DFT results

Within harmonic transition-state theory on rev-vdW-DF2, the reaction Al(EtCp)I2* → AlI2* + (EtCp)* on Al-terminated Ni2Al3(10-11) (remark: this method missed its lab check on barriers; an adsorbate's ring lies on the surface, and has nearly left its metal) is found to have a lg(k_fwd/s⁻¹) at 200 °C of 6.7, a lg(k_fwd/s⁻¹) at 300 °C of 7.7 and a lg(k_fwd/s⁻¹) at 400 °C of 8.4.
the reaction N2O* → NO* + N* on Ir(111) precovered with 2.5 Me-amd per nm² (1.61 nm² cell, Me-amd: N,N'-dimethylacetamidinate) was studied in harmonic transition-state theory on rev-vdW-DF2 (remark: this method missed its lab check on clean surfaces' barriers; the barrier may be too high, as the path starts above the reactants' lowest state), where its lg(k_fwd/s⁻¹) at 200 °C equals 5.7, its lg(k_fwd/s⁻¹) at 300 °C equals 6.9, its lg(k_fwd/s⁻¹) at 400 °C equals 7.8, its log10 of the reverse rate coefficient in s⁻¹ per surface site at 300 °C, for unit coverages of the reacting species equals -2.7 and its base-10 logarithm of the reaction probability per incident gas molecule at 300 °C, if not blocked by the layer equals -0.5.
the elementary step N(CH3)3* → CH3N(CH2)CH3* + H* at the Al/Ru-terminated (110) surface of RuAl was studied in harmonic transition-state theory on r²SCAN+rVV10//rev-vdW-DF2 (remark: the same calculation in rev-vdW-DF2 missed its lab check on barriers; the slab's lower magnetic state isn't used), where its lg(k_fwd/s⁻¹) at 200 °C equals 7.8, its lg(k_fwd/s⁻¹) at 300 °C equals 8.7, its lg(k_fwd/s⁻¹) at 400 °C equals 9.3, its log10 of the reverse rate coefficient in s⁻¹ per surface site at 300 °C, for unit coverages of the reacting species equals 4.0 and its log10 of the reaction probability per gas-surface collision at 300 °C equals 0.0.
Within harmonic transition-state theory on optB88-vdW//rev-vdW-DF2, the reaction Si3H8* → SiH3SiH2SiH2* + H* on Ni-terminated δ-Ni2Si(100) (axes b < a < c) precovered with 2.9 CH2CHCH2 per nm² (1.05 nm² cell) (remark: the same calculation in rev-vdW-DF2 missed its lab check on clean surfaces' barriers; the layer rearranges into a higher form than its reference, and a lower one may exist; an adsorbate has partly split; it may split as it lands) is found to have a lg(k_fwd/s⁻¹) at 200 °C of 9.5, a lg(k_fwd/s⁻¹) at 300 °C of 10.1 and a lg(k_fwd/s⁻¹) at 400 °C of 10.6.
Within harmonic transition-state theory on r²SCAN+rVV10//rev-vdW-DF2, CCO* dissociation to C2* + O* on CHC/Rh(211) with 3.7 CHC species/nm² (1.07 nm² cell) (remark: the same calculation in rev-vdW-DF2 missed its lab check on clean surfaces' barriers; the barrier may be too high, as the path starts above the reactants' lowest state; the layer rearranges into a higher form than its reference, and a lower one may exist; the slab's lower magnetic state isn't used) is found to have a lg(k_fwd/s⁻¹) at 200 °C of -15.8, a lg(k_fwd/s⁻¹) at 300 °C of -11.0, a lg(k_fwd/s⁻¹) at 400 °C of -7.5 and a log10 of the reverse rate coefficient in s⁻¹ per surface site at 300 °C, for unit coverages of the reacting species of -1.0.
loss of one Br atom from adsorbed SiBr2CH3 to the surface, forming SiBrCH3* and Br*, on Si-terminated Mo5Si3(110) was studied in harmonic transition-state theory on optB88-vdW//rev-vdW-DF2 (remark: the same calculation in rev-vdW-DF2 missed its lab check on barriers; the saddle is mainly another motion than the bond's breaking), where its lg(k_fwd/s⁻¹) at 200 °C equals 10.7, its lg(k_fwd/s⁻¹) at 300 °C equals 11.1, its lg(k_fwd/s⁻¹) at 400 °C equals 11.3 and its log10 of the reverse rate coefficient in s⁻¹ per surface site at 300 °C, for unit coverages of the reacting species equals 2.4.
Within harmonic transition-state theory on rev-vdW-DF2, the reaction HCOOH* → COOH* + H* on Ru(0001) precovered with 1.3 dmpd per nm² (1.59 nm² cell, dmpd: 2,4-dimethylpentadienyl) (remark: this method missed its lab check on clean surfaces' barriers; the saddle has no imaginary mode on a rigid slab) is found to have a lg(k_fwd/s⁻¹) at 200 °C of 10.0, a lg(k_fwd/s⁻¹) at 300 °C of 10.4, a lg(k_fwd/s⁻¹) at 400 °C of 10.6 and a log10 of the reverse rate coefficient in s⁻¹ per surface site at 300 °C, for unit coverages of the reacting species of 2.9.
CH3OH* dissociation to CH2OH* + H* on I/Mo(110) with 6.2 I atoms/nm² (1.12 nm² cell) was studied in harmonic transition-state theory on rev-vdW-DF2 (remark: this method missed its lab check on clean surfaces' barriers), where its lg(k_fwd/s⁻¹) at 200 °C equals 2.2, its lg(k_fwd/s⁻¹) at 300 °C equals 3.9, its lg(k_fwd/s⁻¹) at 400 °C equals 5.1, its log10 of the reverse rate coefficient in s⁻¹ per surface site at 300 °C, for unit coverages of the reacting species equals 4.6 and its base-10 logarithm of the reaction probability per incident gas molecule at 300 °C, if not blocked by the layer equals -8.8.
SiFN(CH3)2(a) → N(CH3)2(a) + SiF(a), Ti5Si3(0001), Si/Ti termination was studied in harmonic transition-state theory on r²SCAN+rVV10//rev-vdW-DF2 (remark: the same calculation in rev-vdW-DF2 missed its lab check on barriers; run without spin, with rev-vdW-DF2's change with spin added; the program warned about an electronic state), where its lg(k_fwd/s⁻¹) at 200 °C equals -2.4, its lg(k_fwd/s⁻¹) at 300 °C equals 0.4, its lg(k_fwd/s⁻¹) at 400 °C equals 2.4 and its log10 of the reverse rate coefficient in s⁻¹ per surface site at 300 °C, for unit coverages of the reacting species equals 1.4.
the reaction CoCl2* + Si* → CoCl* + SiCl* on Co/Si-terminated CoSi2(110) was studied in harmonic transition-state theory on rev-vdW-DF2 (remark: this method missed its lab check on barriers; the saddle is only one stage's, and another may be higher; DFT didn't follow the whole path), where its log10 of the forward rate constant in s⁻¹ at 200 °C, per site at unit coverages equals 8.3, its log10 of the forward rate constant in s⁻¹ at 300 °C, per site at unit coverages equals 9.1, its log10 of the forward rate constant in s⁻¹ at 400 °C, per site at unit coverages equals 9.6 and its log10 of the reverse rate coefficient in s⁻¹ per surface site at 300 °C, for unit coverages of the reacting species equals -3.1.
Within harmonic transition-state theory on RPBE//rev-vdW-DF2, the reaction N2* → 2 N* on Al/Cu-terminated θ-CuAl2(101) is found to have a lg(k_fwd/s⁻¹) at 200 °C of -5.0, a lg(k_fwd/s⁻¹) at 300 °C of -2.6, a lg(k_fwd/s⁻¹) at 400 °C of -0.9 and a log10 of the reaction probability per gas-surface collision at 300 °C of -16.0.
the dissociation of adsorbed CH2CC into adsorbed CH2 and C2 on the Al-terminated NiAl(100) surface was studied in harmonic transition-state theory on RPBE//rev-vdW-DF2, where its lg(k_fwd/s⁻¹) at 200 °C equals -3.4, its lg(k_fwd/s⁻¹) at 300 °C equals -0.4, its lg(k_fwd/s⁻¹) at 400 °C equals 1.7 and its log10 of the reverse rate coefficient in s⁻¹ per surface site at 300 °C, for unit coverages of the reacting species equals -0.2.
Within harmonic transition-state theory on RPBE//rev-vdW-DF2, the reaction AlCpI* → Al(Cp)* + I* on Al/Rh-terminated RhAl(110) (remark: an adsorbate's ring lies on the surface, and has nearly left its metal; the barrier may be far too high, as the path may not begin at the reactant's lowest pose) is found to have a lg(k_fwd/s⁻¹) at 200 °C of 11.7, a lg(k_fwd/s⁻¹) at 300 °C of 12.1 and a lg(k_fwd/s⁻¹) at 400 °C of 12.4.
cyclo[CH(SiCl2)CHCHCHCH](ads) → cyclo[CH(SiCl)CHCHCHCH](ads) + Cl(ads) on Si-terminated C49-phase TiSi2(021) (axis convention a < c < b) was studied in harmonic transition-state theory on r²SCAN+rVV10//rev-vdW-DF2 (remark: the same calculation in rev-vdW-DF2 missed its lab check on barriers), where its lg(k_fwd/s⁻¹) at 200 °C equals 9.0, its lg(k_fwd/s⁻¹) at 300 °C equals 9.7, its lg(k_fwd/s⁻¹) at 400 °C equals 10.1 and its log10 of the reverse rate coefficient in s⁻¹ per surface site at 300 °C, for unit coverages of the reacting species equals 2.8.
Within harmonic transition-state theory on RPBE//rev-vdW-DF2, SiH2I2(ads) → SiHI2(ads) + H(ads) on Si-terminated tetragonal WSi2(112), CH-precovered at 6.4 nm⁻² (1.24 nm² cell) (remark: the surface itself rearranges; the layer rearranges into a higher form than its reference, and a lower one may exist; the saddle is mainly another motion than the bond's breaking; the reactant is unbound in this method, so this means little) is found to have a lg(k_fwd/s⁻¹) at 200 °C of 5.1, a lg(k_fwd/s⁻¹) at 300 °C of 6.3 and a lg(k_fwd/s⁻¹) at 400 °C of 7.1.
the reaction AlH2(N(CH3)3)* → AlH2* + N(CH3)3* on Al/Cu-terminated η2-CuAl(001) (axes b < c < a) was studied in harmonic transition-state theory on rev-vdW-DF2 (remark: this method missed its lab check on barriers), where its lg(k_fwd/s⁻¹) at 200 °C equals 5.8, its lg(k_fwd/s⁻¹) at 300 °C equals 7.2, its lg(k_fwd/s⁻¹) at 400 °C equals 8.2 and its log10 of the reverse rate coefficient in s⁻¹ per surface site at 300 °C, for unit coverages of the reacting species equals 6.8.